Computed values

r2SCAN meta-GGA gives Mg2VN3 (space group #36) a mean atomic volume of 12 Å^3/atom. HSE06+D3 predicts that BaSnS3 (space group #62) has a mean atomic volume of 23 Å^3/atom. B3LYP predicts that ordered CdTe0.25Se0.75 (space group #25) has a mean atomic volume of 32 Å^3/atom. HSE06 hybrid DFT gives Ag3Ga3SiSe8 (space group P-4) a mean atomic volume of 25 Å^3/atom.